DD-PBE0 on HSE06 geometries run on monoclinic hafnium oxide [No. 14], Si_Hf-Mg_Hf complex, charge -1, spin 1/2, about C1 symmetry, nucleus: Hf with 7 O at 2.06 to 2.24 Å, 3.06 Å from the atom with the most spin (remark: this charge is never the stable one; the isotropic part lacks core polarization) finished: ¹⁷⁷Hf isotropic hyperfine parameter a_iso = -8.66 MHz, dipolar ¹⁷⁷Hf hyperfine coupling constant T (A∥ = a_iso + 2T) = -0.41 MHz